Simulation summary

Task: estimate the hybrid DFT (HSE06) result for Sc2Te (space group I4/mmm) (biaxial ε_∥ = -3%, (001) plane) (remark: without LO-TO splitting).
Answer: highest Γ-point phonon frequency 327 cm⁻¹

Q: What does r2SCAN+D3(BJ) give for Mg5OTe4 (space group I-4m2) (remark: without LO-TO splitting)?
A: The highest Γ-point phonon frequency is 396 cm⁻¹.